First-principles data

Ta4Cr3WN4 in I4mm / MACE-MPA-0 (machine-learned potential) / V/N 11.4 Å³ per atom
ScCd3InO6 in R3m, neutral antisite scandium on the indium sublattice (ScIn), periodic cell with 44 atoms / DFT-r2SCAN / calculated largest eigenvalue gap in the neighborhood of the Fermi level 1.002 eV / calculated highest occupied to lowest unoccupied eigenvalue gap 1.002 eV
wurtzite-derived Mg2PN3, indium replacing magnesium (InMg), 1 out of 16 / r2SCAN+D3(BJ) / net spin magnetization integrated over the cell 1 Bohr magnetons / highest spin magnetic moment among all atomic sites 0.165 Bohr magnetons
GeO2 in C2/m / SOGGA (remark: doubtful: it includes the strain energy of another functional's geometry) / ΔEf -1.75 eV/atom [lab value: GeO2 (phase not stated): formation enthalpy = -580 kJ/mol, or -2.004 eV/atom (298 K)]
V2PdNi in Cmmm / BLYP / electronic density of states near the Fermi level (within about 0.4 eV) 0.996 states/eV per atom
ordered CaCu2Si0.5Ge0.5 (10-10) surface in P-3m1, 3.5 Å thick film / DFT-HSE06 (remark: doubtful) / work function Φ 3.22 eV
In5AlP6 in Pmm2, neutral Al-on-P antisite (site 3 of 4), 24-atom cell / r2SCAN+D4 (remark: doubtful: the moment doesn't fit the electron count, so bands are partly filled on this k-mesh) / net spin magnetization integrated over the cell 0.767 Bohr magnetons / highest spin magnetic moment among all atomic sites 0.061 Bohr magnetons
BaFe2H6, (10-11) film, thickness ≈ 9 Å, indices referred to the ordered cell, Cl substituted for the outermost H / DFT-r2SCAN (remark: doubtful: the cells may differ in a second way, such as a distortion that only some of them made, so their differences needn't come from the stated change) / electronic density of states near the Fermi level (within about 0.2 eV) 0.192 states/eV per atom / degree of spin polarisation around EF -41.45 % / highest spin magnetic moment among all atomic sites 2.566 Bohr magnetons